Calculated properties

Ti4N3 [Pm-3m] by r2SCAN → density 5.17 g/cm³, energy relative to competing phases 109 meV/atom, energy of cohesion 6.38 eV per atom, total DOS at the Fermi energy 0.61 per eV per atom
macedonite (PbTiO3) by r²SCAN+rVV10 → density 7.96 g/cm³, energy relative to competing phases -40 meV/atom, energy of cohesion 5.91 eV per atom; vs experimental value: density = 7.9 g/cm³ (single crystal)
AuSbTe [P2_12_12_1] by r²SCAN+rVV10 → density 8.74 g/cm³, energy relative to competing phases 41 meV/atom, energy of cohesion 3.12 eV per atom
TiSe3 [P2_1/m] by r²SCAN+rVV10 → density 5.42 g/cm³, energy relative to competing phases 13 meV/atom, energy of cohesion 4.21 eV per atom
YbW4C4 [I4/m] by r2SCAN → density 14.17 g/cm³, energy relative to competing phases 42 meV/atom, energy of cohesion 7.31 eV per atom, total DOS at the Fermi energy 0.49 per eV per atom
K2InGaSn4 [P212121] by r²SCAN+rVV10 → density 5.09 g/cm³, energy relative to competing phases -12 meV/atom, energy of cohesion 2.95 eV per atom
rock-salt CrN by r2SCAN → density 6.17 g/cm³, energy relative to competing phases -315 meV/atom, energy of cohesion 5.00 eV per atom; vs experimental value: density = 6.14 g/cm³ (cubic, theoretical), cohesive energy = 5.14 eV per atom (NaCl type)
GaTiTaO6 [P4_2nm] by r2SCAN → density 6.80 g/cm³, energy relative to competing phases 23 meV/atom, energy of cohesion 6.46 eV per atom
TlGaAl2As4 [I-42m] by r²SCAN+rVV10 → density 5.38 g/cm³, energy relative to competing phases 40 meV/atom, energy of cohesion 3.52 eV per atom
trigonal GeSb2Te4 by r²SCAN+rVV10 → density 6.31 g/cm³, energy relative to competing phases 8 meV/atom, energy of cohesion 2.89 eV per atom; vs experimental value: density = 6.467 g/cm³ (stable, layered, calculated from lattice parameters)
Ti2Co2SnTe [I-42d] by r²SCAN+rVV10 → density 7.66 g/cm³, energy relative to competing phases -20 meV/atom, energy of cohesion 4.86 eV per atom
Mg2Ag3In [P-3m1] by r2SCAN → density 7.30 g/cm³, energy relative to competing phases 0 meV/atom, energy of cohesion 2.58 eV per atom, total DOS at the Fermi energy 0.23 per eV per atom
Pb2Cu3InO7 [Pmmm] by r2SCAN → density 8.52 g/cm³, energy relative to competing phases 149 meV/atom, energy of cohesion 4.02 eV per atom, total DOS at the Fermi energy 0.20 per eV per atom
Zr10Co5Ir4CuSn2Bi8 [P-4] by r2SCAN → density 10.51 g/cm³, energy relative to competing phases 9 meV/atom, energy of cohesion 5.16 eV per atom
galena (PbS) by r²SCAN+rVV10 → density 7.56 g/cm³, energy relative to competing phases -355 meV/atom, energy of cohesion 3.74 eV per atom; vs experimental value: density = 7.4 g/cm³ (galena), cohesive energy = 135.9 kcal/mol (NaCl type)
ScTi4N4 [I4/m] by r2SCAN → density 4.94 g/cm³, energy relative to competing phases 38 meV/atom, energy of cohesion 6.48 eV per atom, total DOS at the Fermi energy 0.32 per eV per atom
Pt6SbAsTe2 [R3m] by r2SCAN → density 13.11 g/cm³, energy relative to competing phases 51 meV/atom, energy of cohesion 4.70 eV per atom, total DOS at the Fermi energy 0.36 per eV per atom
LiAlSi2O6 [C2/c] by r2SCAN → density 3.17 g/cm³, energy relative to competing phases 7 meV/atom, energy of cohesion 6.18 eV per atom; vs experimental value: density = 3.1 g/cm³ (alpha spodumene)
Mg2Pt3O8 [P6_3mc] by r2SCAN → density 8.57 g/cm³, energy relative to competing phases 25 meV/atom, energy of cohesion 4.67 eV per atom
Dy7S6F9 [C2/m], non-spin-polarized by r²SCAN+rVV10 → density 7.59 g/cm³
Ba4NiFeRe2O12 [R-3m] by r2SCAN → density 7.81 g/cm³, energy relative to competing phases 14 meV/atom, energy of cohesion 5.70 eV per atom, total DOS at the Fermi energy 0.38 per eV per atom
VTcN4H4 [Pbcm] by r²SCAN+rVV10 → density 4.58 g/cm³, energy relative to competing phases -18 meV/atom, energy of cohesion 4.56 eV per atom
Cs2AlTi2BO8 [Pna2_1] by r2SCAN → density 3.64 g/cm³, energy relative to competing phases 39 meV/atom, energy of cohesion 6.02 eV per atom
(NO2)MoOF5 [Cm] by r²SCAN+rVV10 → density 3.32 g/cm³, energy relative to competing phases -9 meV/atom, energy of cohesion 4.20 eV per atom
Cd(IO3)2 [P2_1] by r²SCAN+rVV10 → density 5.73 g/cm³, energy relative to competing phases 14 meV/atom, energy of cohesion 3.01 eV per atom; vs experimental value: Cd(IO3)2 (phase not stated): density = 6.43 g/cm³ (298 K)
Cs4Cu6O5 [P-62c] by r²SCAN+U → density 5.11 g/cm³, energy relative to competing phases 34 meV/atom
ScGaN2 [Pmc2_1] by r2SCAN → density 4.63 g/cm³, energy relative to competing phases 200 meV/atom, energy of cohesion 5.33 eV per atom
ZrN [R-3m] by r²SCAN+rVV10 → density 7.28 g/cm³, energy relative to competing phases 42 meV/atom, energy of cohesion 7.38 eV per atom, total DOS at the Fermi energy 0.28 per eV per atom; vs experimental value: ZrN (NaCl type, Fm-3m): density = 7.349 g/cm³ (X-ray density), cohesive energy = 7.25 eV per atom
Fe5O4S [P6_3/mmc] by r2SCAN → density 5.84 g/cm³, energy relative to competing phases 249 meV/atom, energy of cohesion 4.77 eV per atom
MgTiN2 [Fd-3m] by r2SCAN → density 4.27 g/cm³, energy relative to competing phases -119 meV/atom, energy of cohesion 5.56 eV per atom
Mg2AgAl [Fm-3m] by r2SCAN → density 4.11 g/cm³, energy relative to competing phases 92 meV/atom, energy of cohesion 2.52 eV per atom, total DOS at the Fermi energy 0.30 per eV per atom
LaHfTaO6 [Pna2_1] by r2SCAN → density 8.19 g/cm³, energy relative to competing phases -2 meV/atom, energy of cohesion 7.54 eV per atom